First-principles data

crystal	system	method	remark	result
W(110), with half a layer of O in threefold hollows (2×1)	reaction Hf(NMe2)4 → Hf(NMe2)3* + NMe2* (Hf(NMe2)4 = tetrakis(dimethylamido)hafnium) at a full inhibitor layer of butanethiol (bound by BuSH → C4H9S* + ½ H2; 5.3 per nm²), less one molecule per cell,, 1.70 nm² cell	r2SCAN+rVV10	not checked against measurements; from a constrained structure, not a true saddle; the reference layer relaxed to a lower form	apparent barrier (transition state vs. separated reactants) 2.17 eV; E_TS − E_IS, with the adsorbed state as initial state (IS) 2.83 eV
clean TiN(100) surface	reaction Mo(CO)6 → Mo(CO)5* + CO* at a full inhibitor layer of ethanethiol (bound by EtSH → C2H5S* + ½ H2; 5.0 per nm²), 1.78 nm² surface unit cell	rev-vdW-DF2//r2SCAN+rVV10	not checked against measurements	apparent barrier (transition state vs. separated reactants) 2.03 eV; ΔE_TS, inhibited minus uninhibited surface, each at its best site 2.60 eV; energy change of reaction from isolated reactants to adsorbed products 0.67 eV